DFT results

1. CaLuAlO4 in P4/nmm: r2SCAN meta-GGA formation energy -3.47 eV per atom
2. scheelite yttrium phosphate: r2SCAN meta-GGA formation energy -3.23 eV per atom
3. Cs2Cu2HfTe4 in C222: r2SCAN+rVV10 formation energy -0.88 eV per atom
4. Cs3P11 in Pbcn: HSE06 hybrid DFT formation energy -0.40 eV per atom
5. FeO(OH) (iron oxyhydroxide) in P2_12_12_1: DFT (PBE) formation energy -1.15 eV per atom; vs expt.: Fe2O3(H2O) (phase not stated): formation enthalpy = -1118.8 kJ/mol (298 K)
6. Sr(OH)F·H2O in Cm: r2SCAN+rVV10 formation energy -2.05 eV per atom
7. Ca3Sb2 (calcium antimonide) in I-4, spin-restricted: r2SCAN+rVV10 formation energy -1.13 eV per atom; vs expt.: Ca3Sb2 (phase not stated): formation enthalpy = -174 kcal/mol (298 K)
8. Ba2CdAs2 in Cmc2_1: r2SCAN+rVV10 formation energy -1.16 eV per atom
9. Li2FeBr4 in Cmmm: r2SCAN+U formation energy -1.35 eV per atom
10. K4PdSn4 in F-43m: r2SCAN meta-GGA formation energy -0.19 eV per atom
11. RbPbCl3 (rubidium lead trichloride) in Pnma: r2SCAN+rVV10 formation energy -1.80 eV per atom
12. MnCrF3 in Pm-3m: r2SCAN+U formation energy -2.11 eV per atom